With r2SCAN+U+rVV10, we obtain for ScTe2 [Pnma] (temperature: 300) a r²SCAN+U Boltzmann transport lattice thermal conductivity κ_lat along [001] at 300 K of 1.64 W/(m·K) and a Δκ_L/κ_L on enriching every element to a single isotope (T = 300 K, r2SCAN+U+vdW) of 1.4 %.

With r2SCAN+U, we obtain for ordered Ba₀.₇₅Sr₀.₂₅MoO₄ [P-4, #81] (temperature: 300) a r²SCAN+U Boltzmann transport lattice thermal conductivity κ_lat along [001] at 300 K of 1.71 W/(m·K).

With r2SCAN+U+rVV10, we obtain for pseudobrookite-type Sc₂TiO₅ (temperature: 300) a r²SCAN+U Boltzmann transport lattice thermal conductivity κ_lat along [001] at 300 K of 12.08 W/(m·K) and a Δκ_L/κ_L on enriching every element to a single isotope (T = 300 K, r2SCAN+U+vdW) of 0.15 %.

With r2SCAN+U, we obtain for CaMgO2 [R-3m] (temperature: 300) a r²SCAN+U Boltzmann transport lattice thermal conductivity κ_lat along [001] at 300 K of 16.27 W/(m·K).

Calculations on zircon-type ScVO4 [I41/amd] (temperature: 300) with r2SCAN+U yield a r²SCAN+U Boltzmann transport lattice thermal conductivity κ_lat along [001] at 300 K of 3.55 W/(m·K).

Calculations on LiTi(HAsO4)(AsO4) [Pc] (temperature: 300) with r2SCAN+U yield a r²SCAN+U Boltzmann transport lattice thermal conductivity κ_lat along [001] at 300 K of 1.75 W/(m·K).

Calculations on GaVO4 [Cmcm] (temperature: 300) with r2SCAN+U yield a r²SCAN+U Boltzmann transport lattice thermal conductivity κ_lat along [001] at 300 K of 11.04 W/(m·K).

With r2SCAN+U, we obtain for brannerite-type magnesium metavanadate (temperature: 300) a r²SCAN+U Boltzmann transport lattice thermal conductivity κ_lat along [001] at 300 K of 4.42 W/(m·K).